Within r2SCAN with HSE06 band edges, a silicon substitutional on nitrogen in Sr₃P₆O₆N₈ (P3̄) (6g (0.03, 0.33, 0.39)) is found to have a zero phonon line (hole capture at charge -1) of 3.12 eV, a relaxation energy (hole capture at charge -1) of 0.83 eV, a mean phonon energy (hole capture at charge -1) of 83 meV, a lower bound on the Huang Rhys factor (hole capture at charge -1) of 9.9, a classical barrier to nonradiative capture (hole capture at charge -1) of 1.59 eV and an emission peak if radiative (hole capture at charge -1) of 2.29 eV.

Within r2SCAN+rVV10, the (101̄1) face of RbYbS₂ (R3̄m) (half a layer of Rb termination above S) is found to have a moment within spheres of topmost atoms (Yb) of 0.73 μB.

Within r2SCAN with HSE06 band edges, an antimony substitutional on germanium in Bi₂GeO₅ (Cmc2₁) is found to have a transition level above valence band (+1/-1) of 2.02 eV and a transition level below conduction band (+1/-1) of 1.74 eV.

Within r²SCAN, the (201) face of CuMgO₂ (Cmme) (O termination above Cu₂Mg₂O₂) is found to have an outer atoms move out from slab middle (O) of -0.01 Å.

Within HSE06, interstitial H in diamond cubic Si (Fd-3m) (remark: shallow levels aren't counted) is found to have a highest stable charge of 1 e and a lowest stable charge of -1 e.

Within r²SCAN, the (110) face of Ti₂Pd₃ (Cmcm) (Pd termination above Ti and Pd) is found to have a surface energy of 1.84 J/m2.

The (0001) face of Ba₂La₂NiTe₂O₁₂ (R3̄) (Ba termination above 3 O) was studied in r2SCAN+U, where its moment within spheres of topmost atoms (Ni) equals 1.71 μB.

Within r²SCAN, a germanium substitutional on gallium neighboring a silicon substitutional on gallium in beta-Ga₂O₃ (C2/m) (remark: at or just beyond a band edge in HSE06) is found to have a transition level above valence band (+2/0) of 3.34 eV.

The (101̄0) face of Ba₃SrNb₂O₉ (P6₃/m) (2 Ba (out of Ba₂Nb₂) termination above 2 O, O, O, 2 Nb (out of Ba₂Nb₂) and 2 O, from the bulk band edges) was studied in r²SCAN, where its ionization energy equals 4.09 eV.

The (116) face of Sr₂NdCu₂NbO₈ (I4/mcm) (half a layer of O termination above 2 O) was studied in r²SCAN (remark: 4f moments left out), where its moment within spheres of topmost atoms (Cu) equals 0.47 μB.

Within r2SCAN+rVV10, the (201) face of La₄Bi₂S₉ (Pnma) (LaS termination above S and La) is found to have a filled surface states above valence top of 0.26 eV, an empty surface states below conduction bottom of 0.14 eV and a tensile surface stress averaged over directions of 0.7 N/m.

Within r²SCAN, the (010) face of Ti₃Ga₂Al (Cmmm) (TiGa termination above TiAl) is found to have a work function of 4.00 eV.

A nitrogen substitutional on oxygen in olivine Mg₂GeO₄ (4c site (0.41, 0.25, 0.29), most favorable growth conditions for this defect) was studied in r2SCAN with HSE06 band edges, where its formation energy with Fermi level at valence band top (charge +1) equals 2.34 eV, its formation energy with Fermi level at valence band top (charge 0) equals 3.44 eV and its formation energy with Fermi level at valence band top (charge -1) equals 6.21 eV.

Antisite indium on the arsenic sublattice in InAsS₃ (Cmc2₁) (growth conditions most conducive to defect formation) was studied in r2SCAN+rVV10 with HSE06 band edges (remark: further charges may be stable; Its formation energy is below zero at every Fermi level, so either the crystal takes up this defect in bulk, or a competing phase that would limit it isn't listed), where its formation energy with Fermi level in mid gap equals -0.15 eV.

The (110) face of Sr₂PdO₃ (Immm) (half a layer of O termination above Sr₂PdO₂) was studied in r²SCAN, where its surface energy equals 1.08 J/m2.

N on O's site in K2Ca6Si4O15 (P2/c) (site 2e at 0 0.26 0.25) was studied in HSE06, where its transition level above valence band (0/-1) equals 2.13 eV and its transition level below conduction band (0/-1) equals 4.52 eV.